DFT-r2SCAN gives AgPdF4 (space group C2/m) an elongation of the crystal's equilibrium form of 1.093, a flatness of the Wulff polyhedron of 1.75, a Wulff area fraction of the main facet family of 44 %, an average surface energy γ_avg of the Wulff particle of 0.31 J/m^2, an E_form (5 nm NP) of -1.358 eV atom⁻¹ and an equilibrium morphology sphericity of 0.83.

DFT-r2SCAN predicts that K2SO4 (space group Pnma, #62) has an elongation of the crystal's equilibrium form of 1.01, a flatness of the Wulff polyhedron of 1.11, a Wulff area fraction of the main facet family of 22 %, an average surface energy γ_avg of the Wulff particle of 0.35 J/m^2, an E_form (5 nm NP) of -2.004 eV atom⁻¹ and an equilibrium morphology sphericity of 0.943.